## bare rutile TiO2(110), surface Ti atom (bonded to 5 O, and to C of the adsorbate; 0.9 Å below the adsorbate-free surface's top heavy atom) beside the adsorbed product of the step InMe3 → InMe2* + Me*, coverage 0.87 per nm²
HSE06 ΔSCF on r2SCAN+rVV10 geometries results
remark: its lab check passed, but had no case like this; the product may have lower forms; less sure, as electrons probably drifted into a level that the hole pulls down; less sure for a transition metal in a compound
Ti 2p3/2 core-level shift with respect to the substrate line: -0.57 eV

## pristine TiN(100), surface Ti atom (bonded to 5 N, and to Al of the adsorbate; 0.1 Å below the adsorbate-free surface's top heavy atom) beside the adsorbed product of the step AlCl3 → AlCl2* + Cl*, coverage = 0.86/nm2
r2SCAN ΔSCF on r2SCAN+rVV10 geometries results
remark: its lab check passed, but had no case like this; the product may have lower forms
Ti 2p3/2 core-level shift with respect to the substrate line: -0.06 eV
Ti 2p3/2 initial-state shift vs. the substrate line: -0.21 eV
relaxation contribution to the Ti 2p3/2 chemical shift with respect to the substrate peak: 0.15 eV